Calculated properties

1. one Re atom on a free-standing h-BN sheet, one layer thick, with a 21.8° grain boundary built from 5-7 dislocation cores with B-B bonds, adsorbed from above, 96-atom sheet supercell: HSE06+rVV10 on r²SCAN+rVV10 geometries (remark: the cell has a second, opposite boundary) HOMO energy relative to the vacuum level on the atom's side -4.76 eV, LUMO level, with the atom-side vacuum level as zero -2.35 eV
2. monoclinic Ni<sub>5</sub>Sb<sub>2</sub> (C2/m), relaxed using the r2SCAN functional, b the shortest axis and a the longest: PBEsol + Boltzmann transport with a constant mean free path (remark: not checked against measurements) transverse Lorentz-force magnetoresistance Δρ/ρ (mean over three axes, B × MFP = 100 T nm) 3.8 %, transverse Lorentz-force magnetoresistance Δρ/ρ (mean over three axes, B × MFP = 1000 T nm) 73 %, relative resistivity change from orbital motion in a longitudinal magnetic field, averaged over three axes at Bℓ = 100 T nm 2.2 %, relative resistivity change from orbital motion in a longitudinal magnetic field, averaged over three axes at Bℓ = 1000 T nm 32 %
3. gas-phase reaction MoCl4(thf)2 + H2 → MoHCl3(thf)2 + HCl, thf: tetrahydrofuran: PBE0-D3(BJ) (remark: not checked against measurements) ΔH<sub>rxn</sub> at 298 K 113.0 kJ/mol, reaction entropy at 298 K and 1 bar 49 J/(mol K)
4. elemental silicon, substitutional Nb dopant (Nb<sub>Si</sub>), q = +1, Nb relaxed off-site, no electron–phonon scattering, defect density 1e20 cm⁻³: r²SCAN + T-matrix and Boltzmann transport (remark: this method missed its lab check on dopants that give free carriers) κ<sub>L</sub> at 200 K 92.4 W/m-K, κ<sub>L</sub> at 400 K 51.5 W/m-K, κ<sub>L</sub> at 600 K 37.3 W/m-K
5. clean AlAs(110), reaction Te (adatom) + As (top layer) → Te (top layer) + As (adatom) (an adatom's exchange into the top layer), 1.36 nm² cell: rev-vdW-DF2//r²SCAN+rVV10 (remark: not checked against measurements; a spin crossing wasn't calculated; its electronic state is in doubt) activation energy 1.23 eV, reverse barrier 1.20 eV
6. dissociation of FeS<sub>2</sub> into FeS and S in the gas phase: PBE0-D3(BJ)//ωB97X-D3(BJ) (remark: not checked against measurements; a ground state's spin is unsure) bond dissociation energy at 0 K 2.87 eV
7. H2 adsorbed on Ru(0001) precovered with 7.9 H per nm², 1.02 nm² cell: rev-vdW-DF2 (remark: this method missed its lab check on clean surfaces; it may split as it lands) weakening of adsorption relative to the clean surface (positive if weaker) 0.00 eV
8. low-density amorphous structure of InGaZnO<sub>4</sub> at 5.24 grams per cubic centimetre, O atom (bonded to 1 In and 2 Zn; 2.80 Å from the defect) at interstitial H (charge -1; as H on metal; nearest metals Zn at 1.8 Å, In at 1.9 Å, Zn at 2.7 Å, Ga at 2.7 Å and In at 2.8 Å): HSE06 on r²SCAN geometries (remark: such values missed their lab check; a learned potential made the glass; usually not the lowest form at this charge; includes a lasting rearrangement of the glass) ¹⁷O C_Q 4.71 MHz
9. amorphous TiO<sub>2</sub> with 4.1 OH/nm², reaction O-[C3H9Si]* + Ru(EtCp)2 → O-Ru(EtCp)* + [C3H9Si]EtCp (Ru(EtCp)2 = bis(ethylcyclopentadienyl)ruthenium) at a full inhibitor layer of (dimethylamino)trimethylsilane (bound by SiMe3(NMe2) + H* → SiC3H9* + C2H7N; 3.4 per nm²), slab cell with a surface area of 1.46 nm²: optB88-vdW//r²SCAN+rVV10 (remark: not checked against measurements; a higher saddle may lie on the way; one patch of a glass that a learned potential made) transition-state energy referenced to the reactants at infinite separation 3.00 eV, activation barrier from the adsorbed state 3.97 eV
10. unsupported (111) nanosheet comprising 5 cationic layers of orthorhombic Pca21-HfO<sub>2</sub>, biaxially strained by -1.5%, positive and negative faces capped with OH⁻ and H⁺ respectively, 1 of each per 44 Å² cell, polar axis [001]: r²SCAN on r²SCAN+rVV10 geometries (remark: not checked against measurements) E<sub>surf</sub> (mean of both faces, relative to the equally strained crystal and free H2O at 0 K) 0.96 J/m^2, energy relative to the bulk monoclinic (P21/c) phase without strain and free H2O at 0 K 350.4 meV per cation, energy of the equally strained parent crystal relative to the unstrained bulk monoclinic (P21/c) phase 88.7 meV per cation, reaction energy relative to the bare film per pair of charges added to the surfaces, with uptake of H<sub>2</sub>O (negative if favorable) -2.584 eV
11. the aqueous equilibrium [PbF(H2O)3]⁺ + F⁻ ⇌ [PbF2(H2O)] + 2 H2O: DLPNO-CCSD(T)/CBS//B3LYP-D4 plus ωB97M-V/SMD solvation with no outer waters (remark: the same calculation in ωB97M-V/SMD missed its lab check; the method's mean absolute error on like measurements is 9.5 log units) log stability constant (log₁₀ K) at 25 °C 16.0
12. vapor-phase ligand metathesis of SiCl<sub>4</sub> with SiH<sub>3</sub>N(CH<sub>3</sub>)<sub>2</sub> giving SiCl<sub>3</sub>N(CH<sub>3</sub>)<sub>2</sub> and SiH<sub>3</sub>Cl: ωB97X-D3(BJ) d(Si–N) of the new bond in the first product 1.68 Å, Mayer bond index for the Si-N bond formed in the first product 1.27, Hirshfeld partial charge on the Si atom of the first product 0.38 e, newly formed Si–Cl bond distance in product 2 2.05 Å, Mayer bond order of the new Si-Cl bond in the second product 1.13, Hirshfeld charge of the silicon atom in the second product 0.34 e
13. reaction Cu(hfac)(vtms)* → Cu(CF3C(O)CC(CF3)O)(vtms)* + H* on Al-terminated θ-CuAl2(001) precovered with 15.9 Al per nm², 1.83 nm² cell, hfac: hexafluoroacetylacetonate, vtms: vinyltrimethylsilane, SiC5H12: RPBE//rev-vdW-DF2 (remark: the barrier may be far too high, as the path may not begin at the reactant's lowest pose; the clean surface was searched harder than the layer) ΔΔE_TS (covered − clean, each vs. gas phase) 0.66 eV
14. rutile-phase TiO<sub>2</sub> containing 2 Sr in place of Ti and 2 vacant O sites per 8 formula units, space group P1, lowest-energy configuration sampled, fully relaxed at zero pressure, a ≤ b in the parent rutile frame: PBEsol on r²SCAN+rVV10 geometries (remark: not checked against measurements; the rutile cell is probably only metastable; the rutile cell is partly reconstructed; functionals give different forms of the rutile cell) average a-axis dynamical effective charge of titanium 4.34 e, mean titanium dynamical effective charge along the b axis 4.98 e, avg. Ti Born effective charge (BEC, cc component) 5.23 e, average a-axis dynamical effective charge of strontium 2.78 e, mean strontium dynamical effective charge along the b axis 2.62 e, avg. Sr Born effective charge (BEC, cc component) 2.55 e
15. the reaction Rh(PF3)3* → Rh(PF3)2* + PF3* on Rh(111): harmonic transition-state theory on RPBE//rev-vdW-DF2 (remark: the path may not begin at the reactant's pose; no saddle, as the path falls straight to the products) log10 of the reverse rate constant in s⁻¹ at 300 °C, per site at unit coverages 7.8
16. near-interfacial V_O defect with one S atom added, a-HfO<sub>2</sub> on a-In<sub>3</sub>GaZn<sub>2</sub>O<sub>8</sub>, 0.1 Å into the a-HfO<sub>2</sub> from interface 1: HSE (remark: one site in one model; a metastable level; the glass itself may hold the carrier; includes a wider rearrangement of the stack; this method missed its lab check) ε(+4/+3) − E<sub>VBM</sub>, a-In<sub>3</sub>GaZn<sub>2</sub>O<sub>8</sub> 1.80 eV
17. RhBe (Pm-3m): r²SCAN (remark: not checked against measurements) Rh s-state weight in the summed PDOS at E<sub>F</sub> 4 %, Rh p contribution to the projected density of states at the Fermi level 3 %, Rh-d fraction of the projected DOS at the Fermi energy 83 %, Be s-state weight in the summed PDOS at E<sub>F</sub> 5 %, Be p contribution to the projected density of states at the Fermi level 5 %
18. tetragonal SrCu<sub>2</sub>Sb<sub>2</sub> (P4/nmm), geometry optimized at the r²SCAN level: PBEsol + Boltzmann transport with a constant mean free path (remark: the same calculation in r2SCAN missed its lab check; so anisotropic that a polycrystal's value can lie far from the mean) Hall carrier density at 295 K from the absolute value of the average Hall coefficient 1.09 ×10²² cm⁻³, ratio of Hall mobility to mean free path (in nm) at 295 K 2.93 cm²/(V s)
19. the reaction cyclo[CH2CH2CH2CH2CH2]* → cyclo[CH2CH2CH2CH2CH]* + H* on Ni-terminated δ-Ni2Si(100) (axes b < a < c): harmonic transition-state theory on optB88-vdW//rev-vdW-DF2 (remark: the same calculation in rev-vdW-DF2 missed its lab check on barriers) log10 of the rate constant of the forward reaction in s⁻¹ at 200 °C 3.2, log10 of the rate constant of the forward reaction in s⁻¹ at 300 °C 4.8, log10 of the rate constant of the forward reaction in s⁻¹ at 400 °C 5.9, log10 of the reverse rate constant in s⁻¹ at 300 °C, per site at unit coverages 8.5, log10 γ at 300 °C, γ = reaction probability per gas-surface collision -4.7
20. aqueous conversion of [Bi(C3H4N2)(H2O)7]³⁺ (dodecahedral, singlet, ligand bound by 1 ring N, protonated at ring N) to [Bi(C3H4N2)(H2O)5]³⁺ (pentagonal pyramidal, singlet, ligand bound by 1 ring N, protonated at ring N), balanced by liquid water; ligand, in any protonation state: imidazole: LC-ωPBE-D3(BJ)/SMD//B3LYP-D4 with no outer waters (remark: not checked against measurements) standard ΔG at 25 °C -1.8 kJ/mol
21. hexagonal hafnium metal (P6<sub>3</sub>/mmc), bound vacancy–hydrogen pair, H coordinated by 3 Hf: r²SCAN (remark: rough, from a coarse k-mesh) relaxation volume ΔV<sub>rel</sub> -5.8 Å³
22. the aqueous cleavage of the Si-O bond of Si(OH)3-OSiH3 (a cluster model of SiO2) by acid hydrolysis with H3O⁺, 1 further explicit water, etchant at 1 mol/L, associative path: LC-ωPBE-D3(BJ)/SMD//B3LYP-D4 (remark: this method missed its lab check; in ωB97M-V/SMD it lies below a neighboring minimum, so is no barrier from that side; with so few waters the separated reactants lie too high, so the etchant seems too reactive) ΔG‡(TS1) vs. separated reactants (Si–O formation + H transfer, 25 °C) 73.3 kJ/mol, ΔG‡ of the second TS (Si–O scission with H transfer, 25 °C) measured from the separated reactants 78.2 kJ/mol
23. gas-phase dissociative ionization e⁻ + EtCpH → C6H7 (SMILES [CH2]C1=CC=CC1) + CH3⁺ + 2 e⁻, parent molecule: 1-ethylcyclopentadiene: ωB97M-V//ωB97X-D3(BJ) 0 K thermochemical threshold energy 12.70 eV
24. gas-phase IrCl(CO)₂ + HCl → IrHCl₂(CO)₂ oxidative addition transition state, on the S = 0 spin surface: ωB97X-D3(BJ) interatomic distance R(Cl-H) of the cleaving bond 1.53 Å, Mayer bond order of the scissile chlorine–hydrogen bond 0.52, incipient Ir–Cl bond distance 2.40 Å, Ir–Cl Mayer bond order (forming bond) 0.56, incipient Ir–H bond distance 1.72 Å, Ir–H Mayer bond order (forming bond) 0.48
25. 4H-carborundum (P6<sub>3</sub>mc), C vacancy next to an As-on-Si substitution (V<sub>C</sub>–As<sub>Si</sub>), at h-C and h-Si lattice sites, total magnetization 1 μB for q = +2 and 0 μB for q = +1: DD-r²SCAN (remark: such values missed their lab check) emission FWHM at 0 K for electron capture in charge state +2 0.36 eV, 0 K emission peak width (FWHM) for capture of a VBM hole by the +1 charge state 0.37 eV
26. hafnon (hafnium(IV) silicate), silicon–oxygen divacancy (V<sub>Si</sub>–V<sub>O</sub>), charge -3, spin 1/2, about Cs symmetry, nucleus: O with 1 Si at 1.63 Å and 2 Hf at 2.19 Å, 2.19 Å from the atom with the most spin: DD-PBE0 on HSE06 geometries isotropic hyperfine parameter a for ¹⁷O -15.0 MHz, b(¹⁷O) in A∥ = a + 2b -2.19 MHz, ¹⁷O C<sub>Q</sub> -3.44 MHz, Voronoi atomic spin population ρ 0.077 electrons
27. isolated system of one neutral copper atom and one neutral germanium atom, lowest-energy state found, zero impact parameter, as a function of c.m. collision energy: scalar-relativistic r²SCAN (remark: not checked against measurements) internuclear separation at closest approach for E = 1 eV 1.682 Å, internuclear separation at closest approach for E = 3 eV 1.599 Å, internuclear separation at closest approach for E = 10 eV 1.433 Å, internuclear separation at closest approach for E = 30 eV 1.227 Å, internuclear separation at closest approach for E = 100 eV 0.994 Å, internuclear separation at closest approach for E = 300 eV 0.784 Å
28. H at an interstitial site in amorphous In-Zn oxide (In:Zn = 2:1 at. ratio), q = -1, hydroxyl site: O coordinated by Zn (2.05 Å), In (2.21 Å), In (2.26 Å), next O 2.19 Å away from H: r²SCAN (remark: a learned potential made the glass; this method's wavenumbers just missed their lab check) O-H stretching vibration wavenumber without anharmonic correction 3552 cm^-1, interatomic distance of the O–H bond 0.975 Å, net Bader charge of H 0.57 e
29. amorphous In-Ga-Zn oxide (In:Ga:Zn = 2:3:1), O atom (bonded to 2 In, 1 Ga and 1 Zn; 3.19 Å from the defect) at an O vacancy holding one H (charge +1; as H on metal; the missing O was bonded to 1 In and 2 Ga; nearest metals Ga at 2.0 Å, In at 2.0 Å, Ga at 2.4 Å, Ga at 3.5 Å and Zn at 3.5 Å): HSE06 on r²SCAN geometries (remark: such values missed their lab check; a learned potential made the glass) ¹⁷O C_Q -3.01 MHz
30. Si3Ge (P-4m2) with As on 3.12% of the Ge sites (3.8×10²⁰ cm⁻³), ordered alloy, periodic array of neutral dopants, at the undoped r2SCAN lattice, no spin-orbit coupling: TASK on r²SCAN geometries (remark: the same calculation in HSE06 missed its lab check) calculated doping-induced band gap change between the host-like band edges -0.077 eV
31. gas-phase ion-pair formation e⁻ + GaCl2(dmae) → GaCl(dmae)⁺ + Cl⁻ + e⁻, dmae: 2-dimethylaminoethoxo: ωB97M-V//ωB97X-D3(BJ) (remark: not checked against measurements) 0 K thermochemical threshold energy 7.06 eV
32. gaseous AlCl2(SH), name: dichloro(sulfanyl)aluminium: ωB97X-D3(BJ) E<sub>ZPE</sub> 0.360 eV, lowest harmonic vibrational frequency 128 cm^-1, highest normal-mode frequency (harmonic) 2746 cm^-1